Relaxed structures from a DFT study of interstitial B at the metastable form of the coincidence interface of C54 TiSi2(001) with N-terminated TiN(111)

They can include metastable forms and reference structures, such as a clean host or a free molecule. Learned potentials proposed many of the starting structures, and made any amorphous part.

A periodic cell (BN76Si80Ti97), relaxed in r2SCAN with the first 59 atoms held:
254
Lattice="11.873 4.1324 0 2.3153 12.3972 0 0.2345 0.0124 21.0248" pbc="T T T"
Ti 6.356 7.856 17.347
Ti 3.435 8.077 17.347
Ti 5.11 10.427 17.323
Ti 6.681 12.847 17.29
Ti 1.513 0.639 17.364
Ti 5.979 2.877 17.383
Ti 3.102 3.053 17.412
Ti 10.534 5.026 17.408
Ti 7.616 5.262 17.356
Ti 4.733 5.464 17.391
Ti 12.098 7.407 17.391
Ti 9.21 7.651 17.359
Ti 10.799 10.035 17.421
Ti 7.928 10.238 17.39
Ti 2.23 10.663 17.45
Ti 9.538 12.677 17.424
Ti 11.206 15.053 17.409
Ti 1.791 5.681 17.458
Ti 12.423 12.433 17.457
N 4.486 2.087 18.432
N 7.726 6.929 18.438
N 1.609 2.26 18.488
N 6.113 4.529 18.548
N 10.602 6.675 18.456
N 1.984 7.333 18.47
N 6.452 9.472 18.51
N 5.291 12.108 18.544
N 3.703 9.65 18.623
N 10.833 11.763 18.592
N 7.948 11.984 18.611
N 9.711 14.342 18.601
N 14.264 16.41 18.648
N 9.004 4.4 18.669
N 12.093 9.033 18.698
N 9.258 9.31 18.657
N 12.606 14.183 18.709
N 4.814 7.095 19.03
N 3.217 4.712 19.062
Si 6.618 12.36 19.894
Si 4.128 8.533 19.989
Ti 9.077 11.016 20.009
Ti 4.155 11.219 19.973
Si 8.97 5.514 20.142
Si 1.839 1.852 20.22
Ti 4.311 2.91 20.194
Si 4.253 5.746 20.193
Ti 6.744 7.011 20.166
Ti 11.431 7.12 20.215
Si 9.136 8.355 20.225
Si 6.536 9.832 20.239
Si 9.004 14.188 20.235
Ti 11.276 15.274 20.156
Si 6.627 4.293 20.251
Si 11.645 4.557 20.297
Si 11.561 9.672 20.328
Si 11.361 12.067 20.288
Si 13.204 13.62 20.29
Si 1.997 4.238 20.426
Ti 1.834 7.019 20.368
Ti 2.795 9.059 1.204
Ti 7.584 9.057 1.248
Si 7.554 11.794 1.208
Ti 5.246 13.242 1.181
Ti 9.939 13.192 1.233
Ti 9.983 4.943 1.294
Ti 5.23 4.986 1.294
Si 5.198 7.702 1.305
Si 9.973 10.415 1.335
Si 5.207 10.565 1.274
Si 2.769 11.77 1.288
Si 12.344 14.669 1.347
Si 5.269 2.245 1.372
Si 0.55 2.259 1.424
Si 7.56 3.548 1.354
Si 2.889 3.581 1.402
Si 2.917 6.328 1.37
Si 7.682 6.361 1.372
Si 9.947 7.642 1.405
Ti 12.397 9.077 1.454
Si 12.282 11.753 1.503
Si 2.886 2.177 3.442
Si 5.208 3.566 3.447
Si 2.811 7.715 3.447
Ti 5.22 9.107 3.397
Si 2.874 10.467 3.438
Si 7.629 10.483 3.384
Si 5.15 11.844 3.373
Si 9.925 11.815 3.416
Ti 7.569 13.196 3.403
Si 9.988 14.586 3.43
Ti 0.478 0.791 3.46
Si 9.953 3.564 3.505
Ti 7.621 4.938 3.493
Ti 2.86 4.967 3.497
Si 10.029 6.331 3.508
Si 5.284 6.375 3.452
Si 7.603 7.68 3.468
Si 12.318 7.658 3.535
Ti 9.997 9.076 3.5
Si 12.409 10.47 3.55
Ti 12.331 13.234 3.492
Ti 6.441 2.903 5.549
Si 6.446 8.425 5.534
Si 3.997 9.742 5.546
Ti 6.389 11.182 5.512
Si 4.06 12.558 5.54
Si 8.802 12.578 5.541
Si 4.047 1.502 5.555
Ti 1.706 2.905 5.612
Si 8.855 4.243 5.636
Si 4.105 4.289 5.581
Si 6.378 5.59 5.623
Ti 4.043 7.048 5.591
Si 1.719 8.422 5.636
Si 8.732 9.784 5.558
Ti 11.123 11.126 5.573
Si 11.09 13.884 5.609
Ti 13.542 15.274 5.633
Si 1.646 5.599 5.665
Si 11.186 5.603 5.668
Ti 8.808 7.001 5.67
Si 11.188 8.417 5.679
Si 1.766 1.489 7.631
Si 3.95 5.593 7.645
Si 6.42 9.787 7.594
Ti 4.084 11.128 7.644
Si 11.315 12.452 7.625
Si 8.492 13.942 7.644
Ti 4.024 2.923 7.713
Ti 6.381 7.032 7.684
Si 8.554 8.49 7.706
Ti 8.772 11.165 7.707
Si 6.457 4.274 7.842
Si 11.355 4.262 7.812
Si 8.829 5.486 7.826
Ti 1.695 6.99 7.782
Ti 11.168 7.027 7.809
Si 4.143 8.385 7.803
Si 11.35 9.772 7.774
Si 6.406 12.524 7.782
Si 13.399 13.906 7.85
Ti 11.073 15.209 7.825
Si 1.649 4.237 7.904
B 9.922 13.236 8.802
Si 8.014 6.9 9.538
Si 9.669 9.455 9.478
Si 3.203 9.694 9.511
Si 5.786 10.982 9.695
Si 5.652 8.081 9.815
Ti 4.987 5.422 9.905
Ti 3.726 12.838 9.869
Ti 6.07 2.783 10.04
Ti 10.389 5.032 10.029
Ti 12.351 12.525 10.013
Si 3.206 3.081 10.084
Si 1.771 5.774 10.108
Si 9.452 11.891 10.104
Si 12.087 7.42 10.15
Si 11.165 15.075 10.308
N 6.22 9.512 10.762
N 1.664 2.418 10.924
N 3.17 4.745 10.915
N 4.9 7.117 11.101
N 12.353 9 11.055
N 5.207 12.059 11.065
N 4.442 2.213 11.15
N 11.836 4.118 11.152
N 6.124 4.474 11.178
N 10.749 6.714 11.184
N 7.793 6.92 11.234
N 1.865 7.253 11.159
N 9.407 9.293 11.198
N 3.465 9.678 11.224
N 10.883 11.711 11.178
N 12.429 14.131 11.222
N 9.001 4.228 11.253
N 8.165 11.931 11.261
N 9.762 14.397 11.305
Ti 3.053 1.348 12.348
Ti 7.878 8.596 12.325
Ti 6.595 11.204 12.32
Ti 3.65 11.384 12.343
Ti 9.164 5.975 12.386
Ti 6.261 6.158 12.382
Ti 3.323 6.446 12.355
Ti 10.72 8.342 12.407
Ti 4.915 8.789 12.37
Ti 2.006 8.975 12.364
Ti 12.254 10.736 12.437
Ti 8.17 13.602 12.38
Ti 12.762 15.741 12.445
Ti 7.474 3.668 12.466
Ti 4.616 3.83 12.476
Ti 1.758 4.025 12.504
Ti 12.028 5.721 12.468
Ti 9.472 10.943 12.51
Ti 10.992 13.375 12.529
N 1.526 0.656 13.622
N 3.115 3.049 13.642
N 4.722 5.489 13.63
N 1.847 5.679 13.647
N 9.223 7.65 13.622
N 6.339 7.861 13.586
N 3.432 8.058 13.618
N 7.93 10.23 13.615
N 5.067 10.442 13.579
N 6.69 12.846 13.613
N 5.99 2.867 13.662
N 10.526 5.03 13.659
N 7.646 5.274 13.676
N 12.13 7.426 13.652
N 10.834 10.008 13.698
N 2.202 10.64 13.659
N 12.424 12.396 13.674
N 9.548 12.643 13.709
N 11.205 15.043 13.716
Ti 7.712 6.921 14.848
Ti 8.06 11.902 14.849
Ti 5.171 12.098 14.823
Ti 4.48 2.159 14.873
Ti 1.628 2.349 14.889
Ti 9.027 4.308 14.911
Ti 6.108 4.534 14.931
Ti 3.239 4.744 14.909
Ti 10.634 6.705 14.894
Ti 4.844 7.105 14.854
Ti 1.958 7.301 14.922
Ti 12.22 9.083 14.914
Ti 9.332 9.311 14.888
Ti 6.452 9.507 14.86
Ti 3.576 9.717 14.865
Ti 12.589 14.063 14.943
Ti 9.688 14.321 14.931
Ti 14.201 16.461 14.919
Ti 10.958 11.687 14.975
N 2.992 1.401 16.101
N 7.51 3.585 16.148
N 12.008 5.739 16.134
N 9.127 5.978 16.136
N 6.212 6.187 16.135
N 10.722 8.382 16.148
N 7.821 8.58 16.107
N 4.959 8.767 16.088
N 6.572 11.169 16.07
N 3.707 11.369 16.137
N 8.182 13.594 16.112
N 4.599 3.81 16.153
N 1.736 4.016 16.159
N 3.337 6.388 16.17
N 2.076 8.99 16.165
N 12.33 10.747 16.2
N 9.424 10.985 16.174
N 11.061 13.376 16.182
N 12.714 15.74 16.172

A periodic cell (BN76Si80Ti97), relaxed in r2SCAN with the first 59 atoms held:
254
Lattice="11.873 4.1324 0 2.3153 12.3972 0 0.2345 0.0124 21.0248" pbc="T T T"
Ti 6.356 7.856 17.347
Ti 3.435 8.077 17.347
Ti 5.11 10.427 17.323
Ti 6.681 12.847 17.29
Ti 1.513 0.639 17.364
Ti 5.979 2.877 17.383
Ti 3.102 3.053 17.412
Ti 10.534 5.026 17.408
Ti 7.616 5.262 17.356
Ti 4.733 5.464 17.391
Ti 12.098 7.407 17.391
Ti 9.21 7.651 17.359
Ti 10.799 10.035 17.421
Ti 7.928 10.238 17.39
Ti 2.23 10.663 17.45
Ti 9.538 12.677 17.424
Ti 11.206 15.053 17.409
Ti 1.791 5.681 17.458
Ti 12.423 12.433 17.457
N 4.486 2.087 18.432
N 7.726 6.929 18.438
N 1.609 2.26 18.488
N 6.113 4.529 18.548
N 10.602 6.675 18.456
N 1.984 7.333 18.47
N 6.452 9.472 18.51
N 5.291 12.108 18.544
N 3.703 9.65 18.623
N 10.833 11.763 18.592
N 7.948 11.984 18.611
N 9.711 14.342 18.601
N 14.264 16.41 18.648
N 9.004 4.4 18.669
N 12.093 9.033 18.698
N 9.258 9.31 18.657
N 12.606 14.183 18.709
N 4.814 7.095 19.03
N 3.217 4.712 19.062
Si 6.618 12.36 19.894
Si 4.128 8.533 19.989
Ti 9.077 11.016 20.009
Ti 4.155 11.219 19.973
Si 8.97 5.514 20.142
Si 1.839 1.852 20.22
Ti 4.311 2.91 20.194
Si 4.253 5.746 20.193
Ti 6.744 7.011 20.166
Ti 11.431 7.12 20.215
Si 9.136 8.355 20.225
Si 6.536 9.832 20.239
Si 9.004 14.188 20.235
Ti 11.276 15.274 20.156
Si 6.627 4.293 20.251
Si 11.645 4.557 20.297
Si 11.561 9.672 20.328
Si 11.361 12.067 20.288
Si 13.204 13.62 20.29
Si 1.997 4.238 20.426
Ti 1.834 7.019 20.368
Ti 2.795 9.067 1.208
Ti 7.586 9.069 1.249
Si 7.552 11.804 1.214
Ti 5.244 13.247 1.188
Ti 9.94 13.198 1.241
Ti 9.983 4.95 1.292
Ti 5.23 4.994 1.294
Si 5.197 7.713 1.304
Si 9.974 10.436 1.343
Si 5.213 10.576 1.28
Si 2.769 11.778 1.293
Si 12.346 14.678 1.344
Si 5.271 2.244 1.38
Si 0.549 2.26 1.421
Si 2.891 3.589 1.403
Si 7.561 3.554 1.356
Si 2.919 6.338 1.374
Si 7.681 6.368 1.368
Si 9.947 7.648 1.403
Ti 12.398 9.086 1.458
Si 12.283 11.76 1.507
Si 2.878 2.183 3.443
Si 5.212 3.579 3.449
Ti 5.209 9.117 3.4
Si 2.873 10.483 3.446
Si 7.626 10.499 3.393
Si 5.149 11.849 3.393
Si 9.909 11.817 3.449
Ti 7.576 13.2 3.424
Si 9.983 14.606 3.438
Ti 0.479 0.804 3.47
Si 9.949 3.571 3.502
Ti 2.851 4.975 3.501
Ti 7.615 4.954 3.493
Si 10.026 6.334 3.502
Si 5.277 6.388 3.455
Si 2.802 7.726 3.45
Si 7.602 7.696 3.458
Si 12.322 7.668 3.528
Ti 9.981 9.086 3.494
Ti 12.318 13.246 3.487
Si 12.379 10.483 3.562
Si 4.067 1.56 5.536
Si 6.446 8.416 5.517
Ti 6.4 11.202 5.543
Ti 1.705 2.922 5.614
Ti 6.437 2.924 5.563
Si 4.11 4.311 5.581
Si 8.848 4.266 5.624
Si 6.373 5.61 5.623
Ti 4.029 7.069 5.6
Si 1.703 8.441 5.619
Si 11.165 8.392 5.626
Si 3.991 9.758 5.559
Si 8.732 9.813 5.567
Ti 11.132 11.182 5.628
Si 4.06 12.584 5.565
Si 8.793 12.601 5.639
Si 11.067 13.91 5.608
Ti 13.526 15.28 5.647
Si 1.64 5.619 5.654
Si 11.186 5.615 5.68
Ti 8.8 7.016 5.658
Si 6.335 9.704 7.576
Si 1.731 1.528 7.655
Ti 4.037 2.952 7.712
Si 3.921 5.616 7.651
Ti 1.64 6.984 7.742
Ti 6.344 7.047 7.693
Si 8.496 8.502 7.658
Si 11.392 9.711 7.675
Ti 4.146 11.149 7.673
Si 6.37 12.723 7.673
Si 11.35 4.248 7.825
Si 6.467 4.271 7.844
Si 8.826 5.508 7.823
Ti 11.13 7.094 7.832
Si 4.077 8.409 7.846
Ti 8.607 11.157 7.817
Si 11.124 12.621 7.751
Si 13.417 13.868 7.809
Si 8.69 13.98 7.756
Ti 11.117 15.276 7.796
Si 1.649 4.223 7.937
Si 7.951 6.871 9.543
Si 9.834 8.993 9.466
Si 3.163 9.782 9.565
Si 10.335 11.389 9.552
Si 5.96 10.979 9.705
Si 5.614 8.093 9.832
Ti 4.986 5.44 9.902
B 8.096 11.702 9.876
Ti 3.777 12.819 9.884
Ti 10.409 5.043 10.035
Ti 12.611 12.586 9.951
Ti 6.033 2.829 10.061
Si 3.193 3.099 10.083
Si 1.795 5.794 10.114
Si 12.079 7.44 10.156
Si 11.194 15.061 10.29
N 6.234 9.483 10.798
N 1.664 2.429 10.929
N 3.171 4.757 10.916
N 4.43 2.22 11.149
N 4.897 7.114 11.125
N 12.367 9.015 11.066
N 10.963 11.694 11.139
N 5.225 12.046 11.076
N 11.854 4.122 11.152
N 9.012 4.218 11.229
N 6.125 4.483 11.183
N 10.762 6.704 11.202
N 7.794 6.903 11.242
N 1.921 7.255 11.193
N 9.41 9.263 11.165
N 8.073 11.937 11.233
N 12.461 14.141 11.23
N 9.76 14.363 11.194
N 3.493 9.693 11.269
Ti 7.867 8.595 12.313
Ti 3.66 11.394 12.35
Ti 3.056 1.357 12.355
Ti 7.498 3.648 12.446
Ti 9.171 5.967 12.386
Ti 6.266 6.145 12.392
Ti 3.343 6.44 12.378
Ti 10.721 8.346 12.421
Ti 4.912 8.783 12.384
Ti 2.033 8.985 12.421
Ti 12.283 10.735 12.441
Ti 9.466 10.944 12.394
Ti 6.528 11.182 12.394
Ti 8.179 13.597 12.363
Ti 12.774 15.747 12.445
Ti 4.623 3.823 12.481
Ti 1.76 4.024 12.511
Ti 12.04 5.726 12.478
Ti 10.987 13.351 12.452
N 1.53 0.659 13.635
N 5.997 2.858 13.646
N 3.119 3.05 13.649
N 4.731 5.48 13.643
N 9.223 7.646 13.619
N 6.347 7.855 13.594
N 3.436 8.051 13.641
N 7.941 10.229 13.591
N 5.054 10.435 13.613
N 6.689 12.848 13.618
N 10.529 5.03 13.66
N 7.648 5.26 13.668
N 1.851 5.677 13.657
N 12.131 7.428 13.66
N 10.824 10.018 13.664
N 2.202 10.646 13.672
N 12.421 12.398 13.663
N 9.55 12.629 13.657
N 11.205 15.024 13.689
Ti 8.07 11.897 14.827
Ti 5.171 12.106 14.841
Ti 4.485 2.152 14.873
Ti 1.629 2.352 14.895
Ti 9.022 4.3 14.901
Ti 6.114 4.523 14.927
Ti 3.24 4.744 14.913
Ti 10.636 6.7 14.895
Ti 7.719 6.91 14.85
Ti 4.848 7.104 14.863
Ti 1.955 7.299 14.933
Ti 12.217 9.084 14.915
Ti 9.333 9.318 14.869
Ti 6.464 9.504 14.867
Ti 3.582 9.719 14.874
Ti 10.95 11.687 14.944
Ti 12.573 14.06 14.937
Ti 9.686 14.311 14.908
Ti 14.197 16.456 14.922
N 2.994 1.404 16.104
N 7.511 3.575 16.142
N 12.008 5.738 16.136
N 9.129 5.972 16.135
N 6.214 6.181 16.134
N 10.718 8.383 16.143
N 7.827 8.576 16.103
N 4.963 8.766 16.094
N 6.578 11.169 16.068
N 3.706 11.37 16.145
N 8.185 13.589 16.104
N 4.602 3.807 16.152
N 1.734 4.019 16.161
N 3.337 6.388 16.174
N 2.071 8.992 16.165
N 12.323 10.75 16.196
N 9.425 10.984 16.166
N 11.057 13.372 16.175
N 12.712 15.736 16.171

A periodic cell (N76Si80Ti97), relaxed in r2SCAN with the first 59 atoms held:
253
Lattice="11.873 4.1324 0 2.3153 12.3972 0 0.2345 0.0124 21.0248" pbc="T T T"
Ti 6.356 7.856 17.347
Ti 3.435 8.077 17.347
Ti 5.11 10.427 17.323
Ti 6.681 12.847 17.29
Ti 1.513 0.639 17.364
Ti 5.979 2.877 17.383
Ti 3.102 3.053 17.412
Ti 10.534 5.026 17.408
Ti 7.616 5.262 17.356
Ti 4.733 5.464 17.391
Ti 12.098 7.407 17.391
Ti 9.21 7.651 17.359
Ti 10.799 10.035 17.421
Ti 7.928 10.238 17.39
Ti 2.23 10.663 17.45
Ti 9.538 12.677 17.424
Ti 11.206 15.053 17.409
Ti 1.791 5.681 17.458
Ti 12.423 12.433 17.457
N 4.486 2.087 18.432
N 7.726 6.929 18.438
N 1.609 2.26 18.488
N 6.113 4.529 18.548
N 10.602 6.675 18.456
N 1.984 7.333 18.47
N 6.452 9.472 18.51
N 5.291 12.108 18.544
N 3.703 9.65 18.623
N 10.833 11.763 18.592
N 7.948 11.984 18.611
N 9.711 14.342 18.601
N 14.264 16.41 18.648
N 9.004 4.4 18.669
N 12.093 9.033 18.698
N 9.258 9.31 18.657
N 12.606 14.183 18.709
N 4.814 7.095 19.03
N 3.217 4.712 19.062
Si 6.618 12.36 19.894
Si 4.128 8.533 19.989
Ti 9.077 11.016 20.009
Ti 4.155 11.219 19.973
Si 8.97 5.514 20.142
Si 1.839 1.852 20.22
Ti 4.311 2.91 20.194
Si 4.253 5.746 20.193
Ti 6.744 7.011 20.166
Ti 11.431 7.12 20.215
Si 9.136 8.355 20.225
Si 6.536 9.832 20.239
Si 9.004 14.188 20.235
Ti 11.276 15.274 20.156
Si 6.627 4.293 20.251
Si 11.645 4.557 20.297
Si 11.561 9.672 20.328
Si 11.361 12.067 20.288
Si 13.204 13.62 20.29
Si 1.997 4.238 20.426
Ti 1.834 7.019 20.368
Ti 2.79 9.063 1.211
Si 7.55 11.804 1.219
Ti 5.242 13.246 1.19
Ti 9.936 13.195 1.246
Ti 9.98 4.949 1.29
Ti 5.226 4.992 1.296
Si 5.192 7.708 1.306
Ti 7.584 9.068 1.254
Si 9.971 10.437 1.345
Si 5.209 10.574 1.28
Si 2.766 11.774 1.29
Si 12.339 14.676 1.342
Si 5.268 2.247 1.383
Si 0.547 2.257 1.416
Si 2.887 3.585 1.408
Si 7.558 3.554 1.356
Si 2.915 6.335 1.378
Si 7.677 6.37 1.372
Si 9.946 7.645 1.402
Ti 12.395 9.086 1.462
Si 12.279 11.754 1.509
Ti 5.201 9.114 3.4
Si 2.86 10.477 3.443
Si 7.611 10.498 3.399
Si 5.143 11.847 3.388
Ti 7.565 13.203 3.428
Si 9.969 14.608 3.439
Ti 0.471 0.801 3.462
Si 2.888 2.177 3.458
Si 5.194 3.578 3.457
Si 9.936 3.571 3.495
Ti 2.838 4.973 3.508
Ti 7.603 4.956 3.492
Si 10.015 6.331 3.502
Si 5.262 6.386 3.46
Si 2.788 7.721 3.457
Si 7.576 7.695 3.468
Si 12.331 7.658 3.52
Ti 9.967 9.08 3.489
Si 9.907 11.817 3.46
Ti 12.309 13.246 3.483
Si 12.361 10.484 3.578
Si 6.421 8.441 5.541
Ti 6.381 11.198 5.542
Si 4.05 12.574 5.55
Si 4.056 1.521 5.585
Ti 1.704 2.914 5.621
Ti 6.425 2.922 5.569
Si 4.097 4.311 5.595
Si 8.841 4.278 5.618
Si 6.361 5.613 5.625
Ti 4.017 7.072 5.611
Si 11.153 8.334 5.588
Si 1.673 8.432 5.627
Si 3.979 9.751 5.552
Si 8.739 9.818 5.567
Si 8.783 12.609 5.63
Si 11.081 13.935 5.597
Ti 13.518 15.286 5.636
Si 1.632 5.614 5.669
Si 11.183 5.606 5.674
Ti 8.784 7.012 5.658
Ti 11.111 11.189 5.661
Si 1.767 1.49 7.642
Si 8.481 8.531 7.65
Si 11.352 9.597 7.606
Si 6.36 9.784 7.617
Ti 4.033 2.946 7.722
Si 3.885 5.629 7.665
Ti 6.326 7.056 7.692
Ti 4.083 11.141 7.651
Si 8.689 13.975 7.745
Si 11.328 4.25 7.824
Si 6.466 4.283 7.844
Si 8.799 5.52 7.826
Ti 1.532 6.962 7.759
Ti 11.123 7.066 7.828
Ti 8.701 11.141 7.783
Si 6.447 12.571 7.795
Si 10.997 12.737 7.781
Si 13.424 13.882 7.775
Ti 11.118 15.306 7.791
Si 1.629 4.207 7.949
Si 4.029 8.403 7.867
Si 7.973 6.916 9.54
Si 9.793 8.981 9.475
Si 10.744 11.21 9.479
Si 3.156 9.82 9.58
Si 5.87 11.024 9.711
Si 5.617 8.12 9.825
Ti 4.99 5.452 9.907
Ti 12.729 12.653 9.929
Ti 3.736 12.819 9.87
Ti 10.39 5.042 10.038
Ti 6.029 2.83 10.054
Si 3.189 3.097 10.086
Si 1.8 5.801 10.13
Si 12.076 7.439 10.16
Si 11.191 15.054 10.284
N 6.221 9.519 10.785
N 1.659 2.431 10.933
N 3.174 4.76 10.915
N 4.427 2.221 11.146
N 4.907 7.127 11.12
N 12.369 9.015 11.073
N 5.193 12.07 11.082
N 11.84 4.125 11.16
N 9.005 4.214 11.231
N 6.123 4.482 11.182
N 10.759 6.707 11.204
N 7.791 6.904 11.241
N 1.94 7.257 11.207
N 9.405 9.249 11.173
N 11.017 11.668 11.155
N 12.467 14.151 11.234
N 9.761 14.357 11.18
N 3.502 9.708 11.286
N 8.063 11.899 11.309
Ti 7.866 8.586 12.331
Ti 9.405 10.975 12.28
Ti 6.57 11.194 12.329
Ti 8.173 13.533 12.291
Ti 3.054 1.363 12.357
Ti 7.498 3.641 12.449
Ti 9.166 5.966 12.387
Ti 6.269 6.142 12.39
Ti 3.363 6.44 12.387
Ti 10.721 8.346 12.428
Ti 4.914 8.79 12.388
Ti 2.047 8.988 12.439
Ti 3.654 11.4 12.363
Ti 10.992 13.335 12.433
Ti 4.629 3.819 12.486
Ti 1.76 4.025 12.513
Ti 12.036 5.729 12.481
Ti 12.298 10.733 12.464
Ti 12.768 15.751 12.452
N 1.53 0.661 13.637
N 5.997 2.846 13.639
N 3.123 3.05 13.648
N 4.739 5.476 13.646
N 9.223 7.645 13.623
N 6.348 7.855 13.597
N 3.444 8.053 13.648
N 7.952 10.23 13.587
N 5.068 10.444 13.607
N 9.556 12.623 13.642
N 6.691 12.848 13.607
N 10.526 5.032 13.663
N 7.648 5.257 13.668
N 1.858 5.676 13.661
N 12.131 7.431 13.663
N 10.819 10.025 13.656
N 2.201 10.649 13.678
N 12.424 12.399 13.666
N 11.204 15.018 13.686
Ti 8.074 11.898 14.814
Ti 5.17 12.103 14.842
Ti 4.494 2.154 14.872
Ti 1.634 2.35 14.89
Ti 9.021 4.299 14.901
Ti 6.116 4.529 14.931
Ti 3.24 4.741 14.908
Ti 10.635 6.702 14.893
Ti 7.72 6.912 14.85
Ti 4.852 7.106 14.86
Ti 1.957 7.301 14.934
Ti 12.235 9.073 14.933
Ti 9.346 9.316 14.873
Ti 6.459 9.508 14.871
Ti 3.578 9.717 14.882
Ti 10.955 11.678 14.943
Ti 12.571 14.058 14.934
Ti 9.685 14.317 14.906
Ti 14.197 16.457 14.923
N 2.998 1.403 16.102
N 7.51 3.575 16.142
N 12.009 5.739 16.136
N 9.13 5.971 16.135
N 6.214 6.183 16.136
N 10.72 8.382 16.144
N 7.829 8.579 16.099
N 4.963 8.767 16.094
N 6.579 11.171 16.066
N 3.707 11.371 16.145
N 8.188 13.588 16.103
N 4.604 3.808 16.152
N 1.742 4.015 16.168
N 3.339 6.387 16.174
N 2.068 8.991 16.169
N 12.324 10.748 16.196
N 9.426 10.983 16.165
N 11.054 13.371 16.171
N 12.712 15.736 16.172
